At the rev-vdW-DF2 level, CoH(PF3) on Co/Si-terminated CoSi(100) shows a net Bader charge on the adsorbate of -0.49 e, a work function change on adsorption (one adsorbate per 1.17 nm²) of 0.38 eV and a highest harmonic wavenumber of the adsorbate of 1278 cm-1.
According to DFT-r2SCAN, a Nb-on-Ti substitution in C54-TiSi2 (remark: not checked against measurements) has a relaxation volume of 1.8 Å³, a slope of the formation energy with tensile biaxial strain in the (001) plane of -31 meV/% and a slope of the formation energy with tensile strain under uniaxial stress along [100] of -17 meV/%.
According to HSE06 on r2SCAN+rVV10 geometries, (Gd, Nb) co-doped monoclinic ZrO2 (P21/c) with 6.25% Gd and 6.25% Nb on the cation sites (zero pressure, one Zr28Gd2Nb2O64 SQS) (remark: not checked against measurements; 4f levels left out) has a highest filled level relative to the polar Pca21 phase's (aligned at the anions) of -0.02 eV and a lowest empty level relative to the polar Pca21 phase's (aligned at the anions) of -0.10 eV.
At the B2GP-PLYP-D3(BJ)//ωB97X-D3(BJ) level, the dissociative attachment process e + SiF2Cl2 → Cl⁻ + SiF2Cl in the gas phase (remark: not checked against measurements) shows a thermochemical threshold energy at 0 K of 1.33 eV.
According to optB88-vdW//rev-vdW-DF2, the reaction SiH3OC(CH3)(CHC(CH3)(O))* → SiH2OC(CH3)(CHC(CH3)(O))* + H* on Si-terminated PtSi(011) (axes b < a < c) (remark: the same calculation in rev-vdW-DF2 missed its lab check; a lower, chelated state may have been missed) has an activation barrier from the adsorbed reactant of 0.52 eV.
According to ωB97M-V/SMD//B3LYP-D4 with 12 explicit outer waters plus a DLPNO-CCSD(T) correction found without them, the reaction [TiO(H2O)5]²⁺ + H4SiO4 ⇌ [Ti(H3SiO4)(OH)(H2O)4]²⁺ + H2O in aqueous solution (ligand, in any protonation state: silicate) (remark: not checked against measurements, and ωB97M-V/SMD's mean absolute error on binding constants is 1.8 log units) has a log10 of the equilibrium constant at 25 °C of -5.4.
At the PBEsol ΔSCF on r2SCAN geometries level, W on Hf's site in HfZrO4 (space group Pc) (polar orthorhombic phase, Hf and Zr in alternate (001) planes, charge +2, atom: Hf with 7 O at 2.02 to 2.32 Å, 3.8 Å from the defect) (remark: such values missed their lab check, which had only other elements; the frozen core may make Hf's shifts 10 to 20% too large) shows a core-level Hf 4f binding-energy shift (relative to the perfect crystal) of 0.35 eV.
According to DFT-r2SCAN, a Hf-on-In substitution in monoclinic InAl7N8 (space group No. 8) (atomically ordered alloy) has a Bader charge of the Hf atom (defect charge +1) of 2.33 e.
According to r2SCAN+rVV10 on r2SCAN geometries, cleavage on the (100) plane of Al3Sc (space group Pm-3m) (L12 structure, cut between atomic planes 2.04 Å apart, with Al and Sc outermost on one side and Al on the other) (remark: not checked against measurements) has a relaxed work of separation (both faces together, in the 1×1 cell) of 3.20 J/m², a rigid work of separation (both faces together, unrelaxed) of 3.23 J/m² and a peak traction (in rigid separation, estimated at r2SCAN's peak opening) of 22.1 GPa.
According to r2SCAN+rVV10, La,Y-codoped polar orthorhombic (Pca2_1) HfO2 with La on 6.25% and Y on 6.25% of the cation sites and compensating vacancies on 3.12% of the O sites (zero stress, one Hf28La2Y2O62 SQS supercell, coherent switching, oxygen moving across the cation planes, Pbcm pathway) has a mean travel of the anions relative to the cations of 0.774 Å and an effective charge of an anion over its travel of -2.02 e.
According to DFT-PBEsol, the band of the O-H stretch of OH bonded to Si (2 modes per cell) at the reacting site before the step O-H* + GaMe3 → O-GaMe2* + CH4 on hydroxylated α-cristobalite SiO2(101) (single silanols, 4.9 OH/nm²) (cell covering 1.6 square nanometres) (remark: not checked against measurements) has an infrared intensity (per cell, field normal to the surface) of 3.4 km/mol.
At the DFT-r2SCAN level, a Ru-on-Al substitution in monoclinic ScAl7N8 (space group No. 8) (ordered alloy, Wyckoff position 2a, coordinated by 4 N at an average distance of 1.91 Å) (remark: this charge state isn't settled) shows a Bader charge of the Ru atom (defect charge -1) of 0.79 e.
At the ωB97M-V//ωB97X-D3(BJ) level, gaseous WF5(NCO) (name: pentafluoro(isocyanato)tungsten) shows a N 2p share of the orbital emptied by vertical ionization of 55 %, a O 2p share of the orbital emptied by vertical ionization of 31 %, a F 2p share of the orbital emptied by vertical ionization of 9 % and a root-mean-square radius of the orbital emptied by vertical ionization of 1.7 Å.
At the r2SCAN+rVV10 level, the etch reaction MgO(s) + 2 CF3COOH(g) → Mg(CF3COO)2(g) + H2O(g) of MgO bulk (space group Fm-3m) shows an overall reaction energy per atom removed of 0.99 eV.
According to HSE06-D3(BJ)//r2SCAN+rVV10, tricarbonyl(2,3-dimethylbutadiene)ruthenium adsorbed on Cl/Si(100)-(2×1) at one Cl per dimer atom (cell footprint 1.18 nm²) (remark: not checked against measurements) has a molecular adsorption energy (negative if bound) of -0.56 eV.
At the r2SCAN+rVV10 level, the reaction N-H* + RuCp2 → N-Ru(C5H5)* + CpH (RuCp2 = bis(cyclopentadienyl)ruthenium) at a full inhibitor layer of acetic acid (bound by AcOH + NH2* → C2H3O2* + NH3; 4.3 per nm²) on non-crystalline Si3N4 with 4.3 surface NH2 and 4.3 surface NH per square nanometer (cell footprint 1.16 nm²) (remark: one patch of a glass that a learned potential made; the slab has a lower form) shows a Bader charge of the reacting N atom at the transition state of -2.08 e, a Bader charge of the reacting H atom at the transition state of 0.36 e, a Bader charge of the reacting Ru atom at the transition state of 0.76 e and a Bader charge of the reacting C atom at the transition state of -0.17 e.
According to rev-vdW-DF2, Hf(HCl)(NH2)Cl3(a) → Hf(NH2)Cl3(a) + HCl(a), HfN(100), Hf/N termination (remark: this method missed its lab check; the program warned about an electronic state; freeing the products takes more than this barrier; a reactant or product has no intact minimum) has an activation barrier from the adsorbed reactant of 0.20 eV.
At the HSE06 (partly with r2SCAN force constants) + T-matrix and Boltzmann transport level, a Ba-on-Al substitution in AlN (direction-averaged, q = -1, n_def = 1e20 cm⁻³, carrier-phonon scattering not included) (remark: the same calculation in r2SCAN missed its lab check on dopants that give free carriers; the defect's scattering is probably a little low; from a small supercell, whose images affect the defect strongly) shows a lattice thermal conductivity at 300 K (free paths limited by boundaries to 20 nm) of 26.6 W/(m K), a lattice thermal conductivity at 300 K (free paths limited by boundaries to 100 nm) of 51.3 W/(m K) and a lattice thermal conductivity at 300 K (free paths limited by boundaries to 1000 nm) of 72.3 W/(m K).
At the r2SCAN-D4//ωB97X-D3(BJ) level, gaseous Rh(hfac)(CO)2 (name: dicarbonyl(hexafluoroacetylacetonato)rhodium) (remark: not checked against measurements) shows a vertical ionization energy of 9.01 eV, an adiabatic ionization energy of 8.90 eV, a vertical electron affinity of 1.50 eV, an adiabatic electron affinity of 2.02 eV and an anion vertical detachment energy of 2.22 eV.
At the CCSD(T)//ωB97X-D3(BJ) level, the fragmentation of gas-phase CHF=CH into neutral CHFC and the atomic hydrogen anion upon electron capture (parent molecule: 2-fluorovinyl radical) (remark: not checked against measurements) shows a thermochemical threshold energy at 0 K of 3.28 eV.
According to RPBE//rev-vdW-DF2, Ti3Si (space group P42/n) has a formation energy of -0.49 eV/atom.
According to RPBE ΔSCF on r2SCAN+rVV10 geometries, a surface Ru atom (bonded to H, 6 Al and 4 Ru, and to C of the adsorbate; 0.1 Å above the adsorbate-free surface's top heavy atom) beside reacted ZnEt2 (split into C2H5Zn (on Ru) and C2H5 (on Ru)) on bare RuAl (110) substrate (surface coverage 1.00 nm⁻²) (remark: its lab check passed, but had no case like this; other products may be lower) has a core-level Ru 3d5/2 binding-energy shift (relative to the substrate's own line) of 0.08 eV.
At the DFT-r2SCAN level, a substitutional F dopant in diamond (C) (remark: this charge state isn't settled) shows a Bader charge of the F atom (defect charge +2) of -0.56 e, a Bader charge of the F atom (defect charge +1) of -0.56 e and a Bader charge of the F atom (defect charge -2) of -0.69 e.
According to RPBE//rev-vdW-DF2, the reaction RhF2* → RhF* + F* on Rh(111) (remark: no saddle, as the path falls straight to the products) has an energy of the proposed path's top above the adsorbed reactant of 0.21 eV.
According to rev-vdW-DF2 on r2SCAN+rVV10 geometries, an isolated Ag atom on suspended defect-free single-layer 2H-MoS2, strained 6% biaxially in tension (remark: not checked against measurements) has a barrier to pass through the sheet from where it lands of 2.47 eV.
At the r2SCAN-D4//ωB97X-D3(BJ) level, gaseous MgH(NH2) (name: amidohydridomagnesium) (remark: not checked against measurements; the ion is at best metastable) shows an adiabatic electron affinity of 0.27 eV and an anion vertical detachment energy of 0.77 eV.
At the DFT-r2SCAN level, a defect pair of a C-on-N substitution and a S-on-N substitution in c-BN (charge +1, Cs symmetry, atom: the defect's C, with 4 B as neighbours) shows an on-site force constant (stiffest axis, with all other atoms held) of 41.9 eV/Å², an on-site force constant (middle axis, with all other atoms held) of 37.9 eV/Å² and an on-site force constant (softest axis, with all other atoms held) of 23.9 eV/Å².
According to ωB97X-D3(BJ), gaseous LaF2⁻ (singlet, anion of: lanthanum difluoride) (remark: the ion may have a lower form) has a La-F distance (center to ligand) of 2.168 Å and a F-La-F angle of 109 degrees.
At the rev-vdW-DF2//r2SCAN+rVV10 level, HfCl4 adsorbed on hydroxylated monoclinic HfO2(-111), with 2.3 terminal OH, 2.3 bridging OH and 2.3 H2O per nm² (coverage 0.76 per nm², intact) (remark: not checked against measurements; a bond of the surface opens) shows an adsorption energy (negative if bound) of -2.27 eV.
According to DFT-r2SCAN, ZrO2:(Ga,Ta) in the polar Pca2₁ phase, on 6.25% and 6.25% of cation sites respectively (zero pressure, one Zr28Ga2Ta2O64 SQS) has a mean static permittivity (at fixed strain) of 27.3, a static permittivity along the long axis a (at fixed strain) of 21.3, a static permittivity along b (at fixed strain) of 30.0 and a static permittivity along the polar axis c (at fixed strain) of 30.7.
According to r2SCAN+rVV10, tetrakis(dimethylamido)hafnium adsorbed on a full inhibitor layer of aniline (bound by aniline → C6H6N* + ½ H2; 4.5 per nm²), less one molecule per cell, on clean (100) surface of TiN (cell footprint 1.78 nm²) (remark: not checked against measurements) has a molecular adsorption energy (negative if bound) of -0.70 eV.
At the RPBE ΔSCF on r2SCAN+rVV10 geometries level, an N atom (bonded to C and N, and to Ru of the surface) of intact adsorbed 1,2,4-triazole on Ru(0001) with 1 ML of H in fcc sites (surface coverage 0.99 nm⁻²) (remark: its lab check passed, but had no case like this) shows a core-level N 1s binding energy (from the Fermi level, calibrated to one measured line) of 399.85 eV.